AM05 run on chalcopyrite CdGeAs2, -3% uniaxial strain along [110] finished: volume = 25.0 Å³ per atom
DD-RSH-CAM run on rhombohedral KTlPb2Cl6 [#146], +1% biaxial strain in the (10-10) plane finished: theoretical energy band gap = 4.92 eV